{"compound": "intermetallic TaRu₃Al₂", "space_group": "Cmmm, no. 65", "method": "DFT-HSE06", "remark": "without LO-TO splitting", "highest-frequency Γ mode without LO–TO splitting [1/cm]": 358}